First-principles data

SrB2NbO6 (space group R-3), neutral B vacancy, 30-atom cell, from the pure elements by SevenNet-0 (machine-learned potential) → defect formation energy 0.43 eV
PdCuIn4 (space group I422), neutral N interstitial, 24-atom cell, from the pure elements by DFT (r2SCAN) → defect formation energy 0.98 eV
Ga5InSb6 (space group R3), neutral antisite indium on the gallium sublattice (site 2 of 3), 24-atom cell, from the pure elements by PET-MAD-S 1.6 (machine-learned potential) → defect formation energy 0.13 eV
Al2AuZr (space group P4/mmm), neutral antisite aluminum on the gold sublattice, 32-atom cell, from the pure elements by PET-OMAD-S (machine-learned potential) → defect formation energy -0.01 eV